DFT results

DFT-PBEsol predicts that YLaAl2Si2 in P-3m1 has an elastic constant C33 of 102.4 GPa, an elastic constant C44 of 73.51 GPa, a Drude plasma energy (mean over directions) of 2.549 eV, a Drude plasma energy (along c) of 2.312 eV, a resistivity times mean free path, ρλ (mean over directions) of 36.74 10⁻¹⁶ Ω m² and a resistivity times mean free path, ρλ (in the basal plane) of 33.66 10⁻¹⁶ Ω m².
DFT-r2SCAN gives Ir1 Pt1 in No. 221 a formation energy of 0.4 eV per atom.